DFT results

At the rVV10 level, FeAs₂O [Pmc2₁, no. 26] (-1.2% uniaxial strain along [100]) shows a highest zone-center phonon frequency of the computed cell of 511.6 cm⁻¹, a maximum atom-resolved spin moment of 2.865 Bohr magnetons, a total energy per atom referenced to zero strain of 0.914 meV/atom and a uniaxial stress σ (positive in tension) of -1.253 GPa. At the r²SCAN level, V₂CO [R3m, no. 160] shows a DOS within ~0.2 eV of E_F of 0.628 states/eV per atom, a Fermi velocity averaged over the Fermi surface of 3.255 10⁵ m/s, a direction-averaged Drude plasma frequency of 4.723 eV, an intraband plasma frequency ω_p (E ∥ ab) of 5.205 eV, an unscreened plasma frequency along c of 3.571 eV and a direction-averaged resistivity scaling figure of merit (ρ_0λ) of 8.130 10⁻¹⁶ Ω m². According to rVV10, MoPd₈ [I4/mmm, no. 139] has a DOS within ~0.2 eV of E_F of 0.901 states/eV per atom. According to r²SCAN, MgZnCd₂TeSe₃ [Cm, no. 8] has a mean Te–neighbor distance (4 nearest neighbors) of 2.721 Å and a mean Se–neighbor distance (4 nearest neighbors) of 2.612 Å. According to r²SCAN, HfV₂In₄ [I4/mmm, no. 139] has an average volume per atom of 19.2 Å^3/atom. According to GGA-PBEsol, AgCu₃In₂ [P3m1, no. 156] has an average volume per atom of 16.2 Å^3/atom. At the SevenNet-0 (machine-learned potential) level, Pd₂PtAg [P4/mmm, no. 123] (remark: without LO-TO splitting) shows a highest optical phonon frequency at Γ of 159 cm⁻¹. At the r²SCAN level, Pb₃CdTe₄ [C2/m, no. 12] shows an average volume per atom of 33.1 Å^3/atom.